Simulation summary

Formula  Space group  Case  Theory  Result
Ag1 Cs3 Ga1 Sb3 Zn1  #174  temperature: 800  PET-MAD corrected by r²SCAN+rVV10, by classical dynamics at 300 K  linear thermal expansion at 300 K in dynamics under a potential corrected by DFT 18.7 10⁻⁶/K
As1 Ga1 Se1 Si1  #187  -  PBEsol, with the gap widened to HSE06's  electronic permittivity with the gap widened to HSE06's 8.9; static permittivity with the gap widened to HSE06's 10.4
CaNiCuP2  P4/nmm  -  phonons alone in r²SCAN, at 300 K  mean free path of electrons at 300 K 10.4 nm
Bi3 Hf6 Ir6 Pd1 Pt2 Sb6 Sc3  #156  -  r²SCAN with the gap of HSE06, with independent particles  film's extinction coefficient k at 365 nm 2.39; film's refractive index n at 365 nm 4.12